Formula; Space group; Case; Method; Result
pyrite-type GeN₂; No. 205; ε_[111] = -1%, uniaxial; GW (G₀W₀@r²SCAN); "onset of strong absorption (10 per μm) 5.116 eV; reflectance at 589 nm 17.62 %; refractive index at 589 nm 2.447; extinction coefficient at 589 nm 0.000; refractive index at 193 nm 3.078; extinction coefficient at 193 nm 0.441"
Cd4ZnS5; R3m; +1.6% biaxial strain in the (0001) plane; r2SCAN meta-GGA; calculated band gap 1.59 eV
Sr₃CaS₄; No. 123; -; PET-OMat-S+D3(BJ) (machine-learned potential); "elastic constant C44 27.06 GPa; Poisson's ratio (Hill average) 0.223; longitudinal speed of sound in a polycrystal 5.388 km/s; transverse speed of sound in a polycrystal 3.218 km/s; elastic Debye temperature 358.7 K"
CoPtPd₂Si₅; No. 156; -; vdW-DF-cx; calculated band gap 0.00 eV